crystal & space group & case & method & remark & interstitial N–vacancy binding energy without zero-point correction (positive = attractive) [eV] & trapping energy of interstitial nitrogen at the vacancy (positive if trapping is favourable, including r2SCAN zero-point energy) [eV] \\
\hline
V₂AlC & P6₃/mmc & N trapped at a vacancy of C, nitrogen with 6 V in its first coordination shell & PBEsol on rescaled r2SCAN geometries & not checked against measurements & 3.28 & 3.28 \\
MoP & P6̄m2 & N trapped at a vacancy of Mo, N with 3 P and 1 Mo neighbors & RPBE on rescaled r2SCAN geometries & not checked against measurements & 0.91 & 0.94 \\